## ZnPt<sub>6</sub>Sc (No. 123)
r²SCAN results
shortest Pt–Pt bond length: 2.75 angstrom
shortest Pt–Zn distance: 2.75 angstrom
shortest Sc–Pt distance: 2.79 angstrom